DFT results

## Pd7Tl (#225)
GFN1-xTB (tight binding) results
lowest zone-center optical phonon frequency (negative if imaginary): 65.83 cm^-1

## NiHgC6N6 (#225), lattice parameters set to NiZnC6N6 values
PBEsol results
average nearest-neighbour interatomic distance: 1.271 Å
Hg-site bond length averaged over the 6 nearest neighbours: 2.190 Å

## Mo4TaN4 (#87)
HSE12s results
electronic DOS in a window of about ±0.2 eV centered on the Fermi energy: 0.224 states/eV per atom

## LiSeAsS (#8)
HSE03 results
calculated VBM–CBM gap: 0.9 eV

## TiNi3Ge2 (P63/mmc), -2.4% uniaxial strain along [0001], other dimensions held
r2SCAN results
average nearest-neighbour interatomic distance: 2.419 Å
shortest Ti–X distance (X in the first shell): 2.644 Å
distance from titanium to the furthest atom in its first coordination sphere: 2.791 Å

## C10H10AuN2S8 (P-1)
optB88-vdW results
formation energy from the elements: 0.0 eV atom⁻¹

## SnGe2SSe5 (#8)
r2SCAN+rVV10 results
calculated VBM–CBM gap: 0.5 eV

## Sc4SiGe3 (#2), P-1 chemical order, 50% hetero-pairs
LDA results
electronic DOS in a window of about ±0.4 eV centered on the Fermi energy: 0.537 states/eV per atom

## Ag8CuSn3 (#156), under an applied pressure of 1 GPa
rVV10 results
atomic volume: 20 Å3/atom

## Co4As4Te3Se (#146)
mBEEF results
remark: doubtful: it includes the strain energy of another functional's geometry
formation energy from the elements: -0.3 eV atom⁻¹

## MgPt2Ni (#123), AFM, alternating (100) planes
LDA results
electronic DOS in a window of about ±0.4 eV centered on the Fermi energy: 0.976 states/eV per atom
maximum spin magnetic moment on a single atom: 0.000 μB

## SO3 (Ama2)
rev-vdW-DF2 results
conduction-band effective mass: 0.73 m0